additional gallium atom in the amorphous Ti$_{37}$Al$_{27}$C$_{36}$ matrix, atom relaxed after insertion at the largest voids, unweighted mean over sites
functional: r²SCAN
remark: a learned potential made the glass
magnetic moment of Ga at rest: 0.0 μ_B
nearest-neighbour distance from Ga at its equilibrium position: 2.24 Å